Calculations on Li2PtAl [F-43m] with DFT (r2SCAN) yield a theoretical band gap of 0.00 eV.